Computed values

Y$_2$NiZnO$_6$ (space group No. 12) by PBEsol => mean distance from the Y site to its 5 nearest neighbours 2.285 Å